Computed values

Formula  Symmetry  Case  Method  Remark  Result
Hf3 S3 Se2 Te1  P3m1  point defect Sb_{Te}, 1/4 substitution  r2SCAN+D3(BJ)  -  DOS within ~0.4 eV of EF 0.152 states/eV per atom
Co1 Si1 Ta1  Pnma  point defect Hf_{Ta}, 1/8 substitution  HSEsol  -  DOS within ~0.4 eV of EF 0.248 states/eV per atom
Ir1 Li2 Si3  P6_3/mmc  -  r2SCAN+SOC  -  DOS within ~0.4 eV of EF 0.267 states/eV per atom
Al8 Y1 Zr3  P3m1  point defect Ti_{Zr} (next to 12 Al, 3 Y and 1 Zr), doped with 11.1% titanium  hybrid DFT (HSE06)  -  DOS within ~0.4 eV of EF 0.322 states/eV per atom
Sc7 Se13 Te1 Y7  R3  -  DFT (LDA)  -  DOS within ~0.4 eV of EF 0.583 states/eV per atom
Ir1 Sr2 Zn1  R3m  point defect La_{Sr} (site 1 of 2), 1/14 substitution  r2SCAN+SOC  -  DOS within ~0.4 eV of EF 0.599 states/eV per atom
N3 Ti4  Cmmm  point defect Mo_{Ti} (5-fold site), 1/16 substitution  r2SCAN+SOC  -  DOS within ~0.4 eV of EF 0.482 states/eV per atom
Ag1 Cu7  Cmmm  neutral point defect Ag_{Cu} (site 3 of 3), 32-atom simulation cell  AM05  -  DOS within ~0.4 eV of EF 0.290 states/eV per atom
Mo1 N6 Nb2 Zr3  P-6m2  neutral point defect V_{N} (site 2 of 3), 48-atom simulation cell  DFT (r2SCAN)  -  DOS within ~0.4 eV of EF 0.440 states/eV per atom
Mg1 Rh1 Ru1 Si1  F-43m  point defect Ga_{Si}, 1/8 substitution  DFT-PBEsol  -  DOS within ~0.4 eV of EF 0.454 states/eV per atom
O1 Y3 Zr1  R-3m  point defect W_{Zr}, 1/7 substitution  DFT (r2SCAN)  -  DOS within ~0.4 eV of EF 1.082 states/eV per atom
Al1 Nb14 Ti1  P4/mmm  neutral point defect V_{Nb} (site 2 of 5), 32-atom simulation cell  HSEsol  -  DOS within ~0.4 eV of EF 0.848 states/eV per atom
Ag1 Au6 In3  P2_1/m  -  DFT (r2SCAN)  -  DOS within ~0.4 eV of EF 0.286 states/eV per atom
Hf1 Nb2 S8 Ta1  C2/m  -  MS0  -  DOS within ~0.4 eV of EF 0.348 states/eV per atom
Cr1 Ni4 Zr1  F-43m  -  DFT (r2SCAN)  not the ground state  DOS within ~0.4 eV of EF 0.842 states/eV per atom; spin polarization P close to the Fermi level -9.28 %; largest atomic spin magnetic moment 3.640 μ_B
L21 NbRu2Al  -  point defect Ga_{Ru}, 1/16 substitution  hybrid DFT (HSE06)  -  DOS within ~0.4 eV of EF 0.276 states/eV per atom
N6 Ru1 Ti3 Zr2  C2/m  -  SCAN  -  DOS within ~0.4 eV of EF 0.510 states/eV per atom
C1 Ga1 Mn1 Ti1  P-6m2  point defect N_{C}, 1/8 substitution  r2SCAN+rVV10  -  DOS within ~0.4 eV of EF 0.514 states/eV per atom; spin polarization P close to the Fermi level 16.72 %; net μ_spin per cell 20.67 μ_B; largest atomic spin magnetic moment 3.024 μ_B
Al1 Mg6 Zn1  P3m1  neutral point defect Mg_{Zn}, 72-atom simulation cell  r2SCAN+D4  -  DOS within ~0.4 eV of EF 0.369 states/eV per atom
In3Se4  R-3m  Ta substituting for In (6-fold site), 8.33% Ta  optB86b-vdW  -  DOS within ~0.4 eV of EF 0.352 states/eV per atom
La1 Pd1 Zn1  P31m  point defect Y_{La}, 1/9 substitution  hybrid DFT (HSE06)  -  DOS within ~0.4 eV of EF 0.568 states/eV per atom
Cu13 Pd3  Amm2  -  DFT-PBEsol  -  DOS within ~0.4 eV of EF 0.315 states/eV per atom
D019 Ni3In  -  point defect As_{In}, 1/6 substitution  hybrid DFT (HSE06)  doubtful: the average over energy may be far from the value at the Fermi level itself, and can even change the other way  DOS within ~0.4 eV of EF 0.334 states/eV per atom
MnRh2In  P4/mmm  Pb substituting for In, under -1% of biaxial strain in the (001) plane, 1 in 8  DFT-PBEsol  -  DOS within ~0.4 eV of EF 0.598 states/eV per atom; spin polarization P close to the Fermi level 59.97 %; net μ_spin per cell 34.81 μ_B; largest atomic spin magnetic moment 3.587 μ_B